Simulation summary

HSE06 hybrid DFT run on β-Si3N4 in P63/m, Ge on Si's site next to O on N's site, charge 0, spin 1/2, on the N site with 3 Si at a mean 1.73 Å, about Cs symmetry, nucleus: N with 2 Si at 1.72 Å and 1 Ge at 1.86 Å, 1.86 Å from the atom with the most spin, mean of 2 alike (remark: this charge is never the stable one) finished: ¹⁴N HFC principal value Aii (lowest in magnitude) = 9.25 MHz, nitrogen-14 hyperfine interaction tensor eigenvalue with the middle absolute value = 9.40 MHz, ¹⁴N hyperfine A-tensor eigenvalue with the largest absolute value = 22.4 MHz, core-polarization contribution to the ¹⁴N isotropic hyperfine coupling constant = -3.93 MHz
HSE06 hybrid DFT run on wurtzite GaN in P63mc, Sb on N's site, charge +2, spin 1, about C1 symmetry, nucleus: N with 4 Ga at 1.91 to 1.98 Å, 3.16 Å from the atom with the most spin (remark: the ground state is unsure) finished: ¹⁴N HFC principal value Aii (lowest in magnitude) = 3.65 MHz, nitrogen-14 hyperfine interaction tensor eigenvalue with the middle absolute value = 3.67 MHz, ¹⁴N hyperfine A-tensor eigenvalue with the largest absolute value = 12.0 MHz, core-polarization contribution to the ¹⁴N isotropic hyperfine coupling constant = -2.70 MHz
HSE06 hybrid DFT run on 2H-AlN, nitrogen on the aluminum site (N(Al)), charge +3, spin 1/2, about Cs symmetry, nucleus: N with 3 N at 1.31 to 1.38 Å, part of the defect, 2.82 Å from the atom with the most spin finished: ¹⁴N HFC principal value Aii (lowest in magnitude) = 1.22 MHz, nitrogen-14 hyperfine interaction tensor eigenvalue with the middle absolute value = 1.22 MHz, ¹⁴N hyperfine A-tensor eigenvalue with the largest absolute value = 2.75 MHz, core-polarization contribution to the ¹⁴N isotropic hyperfine coupling constant = -0.22 MHz
HSE06 hybrid DFT run on sinoite (Si₂N₂O), aluminum atom occupying a silicon lattice site (Al(Si)), charge +1, spin 1, about C1 symmetry, nucleus: N with 2 Si at 1.76 to 1.77 Å and 1 Al at 1.90 Å, with the most spin, mean of 2 alike finished: ¹⁴N HFC principal value Aii (lowest in magnitude) = -5.71 MHz, nitrogen-14 hyperfine interaction tensor eigenvalue with the middle absolute value = -6.20 MHz, ¹⁴N hyperfine A-tensor eigenvalue with the largest absolute value = 47.8 MHz, core-polarization contribution to the ¹⁴N isotropic hyperfine coupling constant = -17.8 MHz